Calculated properties

[RPA@r2SCAN] Ti₂TaNbC₃ (#8) (remark: doubtful: it includes the strain energy of another functional's geometry): formation energy from the elements = -0.79 eV per atom
[MACE-MPA-0 (machine-learned potential)] Y₃Sc₂AlN₆ (#25): formation energy from the elements = -1.57 eV per atom
[RPA@r2SCAN] CaHf₂Pt₃ (#123): formation energy from the elements = -1.00 eV per atom
[r2SCAN meta-GGA] V₅CN₄ (#166): formation energy from the elements = -1.07 eV per atom
[r2SCAN meta-GGA] Sr₃Fe₂SnS₉ (#164) (remark: doubtful: it includes the strain energy of another functional's geometry): formation energy from the elements = -0.94 eV per atom
[r2SCAN+SOC] Ga₄SbSe₃ (#139): formation energy from the elements = -0.31 eV per atom
[DFT (PBEsol)] RbAg₂PS₄ (#121): formation energy from the elements = -0.49 eV per atom
[WC] Zr₄GaSiC₂ (#187): formation energy from the elements = -0.84 eV per atom
[r2SCAN meta-GGA] Mg6FeCoC8 (P-1): formation energy from the elements = 0.15 eV per atom
[HSE06 hybrid DFT] Gd₂Pt₅Si₂ (#123): formation energy from the elements = -1.20 eV per atom
[PET-OMat-S+D3(BJ) (machine-learned potential)] Zn6S5Te (C2): formation energy from the elements = -0.77 eV per atom
[GAM] NiVO₃ (#148) (remark: doubtful: it includes the strain energy of another functional's geometry): formation energy from the elements = -1.33 eV per atom